DFT results

(10$\bar{1}$0)-oriented K$_2$GeF$_6$ surface (space group P6$_3$mc, No. 186), terminated by half a plane of K over F, from the bulk band edges / r2SCAN / CBM depth below vacuum: 0.70 eV
C7H3AgN2O6 (space group P21/c), (010) surface, ending in O over ON, from the bulk band edges / r2SCAN+rVV10 / CBM depth below vacuum: 5.12 eV
Y3ScO6 (space group R-3), (14-50) surface, ending in O over Y3O5, from the bulk band edges / HSE06 / CBM depth below vacuum: -0.32 eV
BaTeO4 (space group P21/c), (001) surface, ending in O over Ba, from the bulk band edges / HSE06 / CBM depth below vacuum: 2.21 eV
(001)-oriented Ag$_4$BaTe$_3$ surface (space group P4/mmm, No. 123), terminated by half a plane of Ba over Te, from the bulk band edges / HSE06 / CBM depth below vacuum: 1.26 eV
Zn3Mo2O9 (space group P21/m), (010) surface, ending in half a plane of Zn over 2 O, from the bulk band edges / HSE06 / CBM depth below vacuum: 3.48 eV
(10$\bar{1}$1)-oriented CaSr$_2$O$_3$ surface (space group P$\bar{3}$m1, No. 164), terminated by half a plane of Ca over O, from the bulk band edges / r2SCAN / CBM depth below vacuum: -0.39 eV
(001)-oriented Li$_4$SeO$_5$ surface (space group C2/c, No. 15), terminated by Li over O and Li, from the bulk band edges / r2SCAN / CBM depth below vacuum: 2.28 eV
(20$\bar{1}$)-oriented Si$_2$Se$_3$S surface (space group Cm, No. 8), terminated by Se over Se and 2 Si, from the bulk band edges / HSE06 / CBM depth below vacuum: 3.31 eV
(011)-oriented Co$_2$BiBP$_2$O$_{10}$ surface (space group P2$_1$/m, No. 11), terminated by O over O, O and P, from the bulk band edges / r2SCAN+U / CBM depth below vacuum: 4.63 eV
(10$\bar{1}$1)-oriented MnNiCa$_3$O$_6$ surface (space group R$\bar{3}$c, No. 167), terminated by Ca over O, from the bulk band edges / HSE06 / CBM depth below vacuum: 1.27 eV
(1$\bar{1}$0)-oriented C$_{12}$H$_{10}$Cl$_3$N$_2$Sb surface (space group P$\bar{1}$, No. 2), terminated by H over Cl, from the bulk band edges / HSE06 / CBM depth below vacuum: 3.50 eV
(10$\bar{1}$)-oriented RuCuF$_6$ surface (space group P$\bar{1}$, No. 2), terminated by half a plane of F over 2 F and CuRu, from the bulk band edges / r2SCAN / CBM depth below vacuum: 6.91 eV
(110)-oriented MgO$_2$ surface (space group Pa$\bar{3}$, No. 205), terminated by O over Mg$_2$O$_2$, from the bulk band edges / HSE06 / CBM depth below vacuum: 0.90 eV
(001)-oriented Rh2O3(II)-type Al$_2$O$_3$ surface, terminated by half a plane of O over O and Al, from the bulk band edges / HSE06 / CBM depth below vacuum: 1.71 eV; vs lab value: Al2O3 (phase not stated): electron affinity 1.92 eV
wilhelmkleinite (ZnFe$_2$As$_2$O$_{10}$H$_2$), (011) surface plane, terminated by O over half a plane of Zn and OH, from the bulk band edges / HSE06 / CBM depth below vacuum: 4.70 eV